Calculated properties

At the SevenNet-0 (machine-learned potential) level, trigonal VRu2MoN4 [P-3m1, No. 164] (remark: without LO-TO splitting) shows a top zone-centre optical mode of 640 cm^-1. According to PBEsol, monoclinic Sc6Zn6SnPb2 [C2/m, No. 12] has a formation energy from the elements of -0.42 eV atom⁻¹. According to r2SCAN, monoclinic LaInZnTeSe2 [Pm, No. 6] has a lattice constant a of 9.335 Å, a cell parameter along the b axis of 4.324 Å, a lattice constant c of 9.896 Å, a density of 5.165 g/cm^3, a mean nearest-neighbour (NN) spacing of 2.807 Å and a conventional-cell β of 103.3 degrees. According to v2-sregTM, rhombohedral ZnAs2Te [R3m, No. 160] (-0.5% (0001) biaxial strain) (remark: doubtful) has an electron band mass of 0.34 m_e.